Calculations on V6CN2 (P312) with PET-OMAD-S (machine-learned potential) yield an elastic modulus C44 of 152.5 GPa, a Voigt-Reuss-Hill Poisson ratio ν_VRH of 0.282, a longitudinal sound velocity v_l (polycrystalline) of 8.332 km s⁻¹, a transverse sound velocity v_t of the polycrystalline aggregate of 4.591 km s⁻¹ and an elastic Debye temperature θ_D of 700.5 K.
With HSE, we obtain for CaSc2Pt3 (P4/mmm) a heat of formation of -1.25 eV/atom.